Calculated properties

Ru on Si's site in 3C-SiC (F-43m) (3C polytype, charge +1, spin 1/2, about D2d symmetry, nucleus: C with 4 Si at 1.88 to 1.89 Å, 3.63 Å from the atom with the most spin, mean of 4 alike) was studied in r2SCAN on HSE06 geometries (remark: in a test radical the isotropic part was over 25% off the all-electron value), where its carbon-13 contact hyperfine coupling equals 2.85 MHz and its dipolar part of the ¹³C hyperfine interaction, (A∥ − A_iso)/2 equals 1.02 MHz. A substitutional nickel impurity (NiC) in cubic carbon (No. 227) (charge -2, spin 1, about C3v symmetry, nucleus: C with 4 C at 1.52 to 1.55 Å, 3.97 Å from the atom with the most spin, mean of 3 alike) was studied in r2SCAN on HSE06 geometries (remark: in a test radical the isotropic part was over 25% off the all-electron value), where its carbon-13 contact hyperfine coupling equals 6.64 MHz and its dipolar part of the ¹³C hyperfine interaction, (A∥ − A_iso)/2 equals 0.79 MHz.